* clean Cu(111) surface, N atom (bonded to C and Mo) of intact adsorbed Mo(NtBu)2(NMe2)2, coverage 0.67 per nm²: r2SCAN+rVV10 bond length N-C 1.44 Å, bond length N-Mo 1.75 Å, height above the adsorbate-free surface's top heavy atom 4.4 Å